We ran r²SCAN on the As–O complex (AsGa–OAs) in GaAs (gallium(III) arsenide) (charge -1, Cs symmetry, atom: the defect's O, with 2 Ga as neighbours) (remark: may depend on the cell's size and k-points) and found that its Ga–O–Ga bond angle is 133 degrees.